Simulation summary

Q: What does DFT (r2SCAN) give for SrScRuO6 (P312, trigonal)?
A: The root-mean-square displacement of Sr along one axis at 0 K is 0.044 Å, the root-mean-square displacement of Sc along one axis at 0 K is 0.051 Å, the root-mean-square displacement of Ru along one axis at 0 K is 0.036 Å and the root-mean-square displacement of O along one axis at 0 K is 0.062 Å.

Q: What does r2SCAN+rVV10 with HSE06 band edges give for the CdSe(110) (F-43m)/CdS(110) (F-43m) heterointerface (remark: this method missed its lab check)?
A: The band offset CBM(CdSe) − CBM(CdS) is -0.16 eV.